Simulation summary

Within DFT (r2SCAN), an AgGeSiP₃(021) slab [Cc, no. 9] is found to have a surface energy per unit area of 0.73 J/m2.

Within r2SCAN+rVV10, the (111) surface of CsCuS4 [P212121] (remark: may be polar) is found to have a surface energy per unit area of 0.41 J/m2.

an Al₃BC(112̄0) slab [P6₃cm, no. 185] was studied in DFT (r2SCAN), where its surface energy per unit area equals 1.69 J/m2.

a NbSn(110) slab [Pnma, no. 62] was studied in DFT (r2SCAN) (remark: perhaps lowered by a distortion), where its surface energy per unit area equals 1.07 J/m2.

a Hf₃Al(303̄1) slab [P6₃/mmc, no. 194] was studied in DFT (r2SCAN), where its surface energy per unit area equals 2.05 J/m2.

Within DFT (r2SCAN), a Ca₁₆CuSi₇O₃₂(111̄) slab [P1, no. 1] is found to have a surface energy per unit area of 1.04 J/m2.

a Ho₃RhO₆(112̄3) slab [R3̄, no. 148] was studied in DFT (r2SCAN) (remark: may be polar), where its surface energy per unit area equals 1.55 J/m2.

a RuAsTe(111̄) slab [P2₁/c, no. 14] was studied in DFT (r2SCAN), where its surface energy per unit area equals 1.20 J/m2.

a Nb₆RhAu(211) slab [Pm3̄, no. 200] was studied in DFT-PBEsol, where its surface energy per unit area equals 2.59 J/m2.

an Ag₂GaBS₄(101) slab [I4̄, no. 82] was studied in r2SCAN+rVV10, where its surface energy per unit area equals 0.52 J/m2.

a Rh₆AgIn₅(021) slab [Cmmm, no. 65] was studied in DFT (r2SCAN), where its surface energy per unit area equals 1.68 J/m2.

a CaYF₅(041) slab [C2/c, no. 15] was studied in DFT (r2SCAN), where its surface energy per unit area equals 0.58 J/m2.

Within DFT (r2SCAN), the (30-32) surface of HfPdGa [P-62m] is found to have a surface energy per unit area of 1.77 J/m2.

Within r2SCAN+rVV10, a BiIn₃Te₃(201) slab [Cm, no. 8] is found to have a surface energy per unit area of 0.48 J/m2.

The (301) surface of TbNb2Al4 [I4/mmm] was studied in DFT (r2SCAN), where its surface energy per unit area equals 1.86 J/m2.

a ThSc₂Fe₉(011̄5) slab [R3̄m, no. 166] was studied in DFT (r2SCAN), where its surface energy per unit area equals 2.06 J/m2.